Calculated properties

Crystal & Space group & Case & Functional & Remark & Result & experimental value \\
\hline
hexagonal GeSb2Te4 & - & (10-11) facet, 3.7 Å slab & r²SCAN & doubtful & DOS within ~0.2 eV of E_F 0.465 states/eV per atom & - \\
CoNiSi4 & R-3m & (11-20) surface, 3.7 Å film & LDA & - & E_vac − E_F 4.92 eV & - \\
ZrWSi & P31m & neutral Si vacancy (next to 3 W and 6 Zr), 27-atom cell, from the pure elements & PBEsol & - & defect formation enthalpy ΔH_f 3.91 eV & - \\
Ni6CoMn & No. 123 & neutral Mn vacancy, relative to the pure elements, supercell of 32 atoms & r²SCAN & doubtful: it includes the strain energy of another functional's geometry & defect formation enthalpy ΔH_f 2.58 eV & - \\
Al6Co & No. 12 & (1 0 0) facet, 4.3 Å slab & MACE-MPA-0 (machine-learned potential) & - & surface energy 1.10 J/m^2 & - \\
Sn2SSe3 & P2/m & Sb substituting for Sn (site 3 of 4), 25% Sb & r2SCAN+D3(BJ) & - & unit-cell parameter a 6.576 Å; cell length b 3.799 Å; c-axis lattice parameter 12.42 Å; mean distance between the dopant and its 6 nearest neighbours 2.697 Å; relative change in mean atomic volume 1.436 % & - \\
Bi2Se & No. 164 & neutral Bi vacancy (site 2 of 4), 36-atom supercell & PBEsol & doubtful & DOS within ~0.4 eV of E_F 0.459 states/eV per atom & - \\
B27 TiSi & - & (1 0 0) facet, 6.5 Å slab & r2SCAN+rVV10 & - & EA 2.98 eV & - \\
AlGaInN3 & No. 156 & B-on-Al substitution, substitution level 1/4 & PBE & - & unit-cell parameter a 3.253 Å; c-axis lattice parameter 8.052 Å; mean distance between the dopant and its 4 nearest neighbours 1.735 Å; relative change in mean atomic volume -3.590 % & - \\
ZnSiSb2 & No. 160 & Ga-on-Zn substitution, substitution level 1/7 & LDA & - & DOS within ~0.4 eV of E_F 0.239 states/eV per atom & - \\
ordered GaP0.5As0.5 & No. 156 & (11-20) facet, 7.8 Å slab & PBEsol+D3(BJ) & - & ionization potential 5.33 eV & - \\
Bi3Al4Ni8Sb & No. 8 & - & LDA & - & theoretical density 9.378 g/cc; mean nearest-neighbour distance 2.454 Å; unit-cell parameter a 10.30 Å; cell length b 7.793 Å; c-axis lattice parameter 7.777 Å; β angle of the conventional unit cell 131.2 deg & - \\
SnZnS2 & No. 160 & isolated sheet, 2 layers thick & rev-vdW-DF2 & - & cleavage energy 0.29 J/m^2 & - \\
2H-WSe2 & P63/mmc & neutral Cu interstitial, 24-atom cell & PBE+D3(BJ) & - & max. displacement of host atoms 0.212 Å & - \\
MoW2Si6 & No. 69 & (1 1 0) facet, 5.9 Å slab & PBE & - & DOS within ~0.2 eV of E_F 0.548 states/eV per atom & - \\
In2PSb & P3m1 & - & PBE & - & cell volume per atom 31.0 Å^3/atom & - \\
HfTi3N4 & C2/m & (010) surface, 4.6 Å film & PBEsol & - & E_vac − E_F 3.32 eV & - \\
Zr4CN & No. 65 & (0 1 0) facet, 7.7 Å slab & optB86b-vdW & - & computed bandgap energy 0.00 eV & - \\
ordered AlAs0.25Sb0.75 & No. 160 & (11-20) facet, 4.3 Å slab & r²SCAN & - & ionization potential 5.52 eV & - \\
ordered Mg0.625Zn0.375S0.75Se0.125Te0.125 & No. 8 & - & PBEsol & - & CBM effective mass 0.20 m0 & - \\
ordered In0.5Ga0.25Al0.25P & No. 156 & - & r²SCAN & - & computed widest DOS gap near the Fermi level E_F 1.043 eV; computed E_LUMO − E_HOMO 1.043 eV & In0.5Ga0.25Al0.25P (alloy, F-43m): band gap = 2.25 eV (disordered alloy, at direct-indirect crossover composition) \\
GaCl2 & No. 52 & (0 0 1) facet, 4.7 Å slab & PBE & - & EA 2.72 eV & - \\
InScYN3 & No. 156 & - & PBE & - & cell volume per atom 13.1 Å^3/atom & - \\
Cu3Co & No. 123 & (1 1 0) facet, 7.0 Å slab & RPBE & doubtful: it includes the strain energy of another functional's geometry & surface energy 1.36 J/m^2 & - \\